compound, space group, theory, elastic Debye temperature [K]
monoclinic In₂Al₃As₅, Cm, PET-MAD-S 1.6 (machine-learned potential), 308.6
monoclinic Ta₅Nb₃N₁₂, Pm, PET-OMAD-S (machine-learned potential), 581.5
monoclinic Zr₆N₅, C2/m, GGA-PBEsol, 594.2
orthorhombic Ti₂MoIr₃Si₃, Amm2, PET-OMat-S (machine-learned potential), 394.3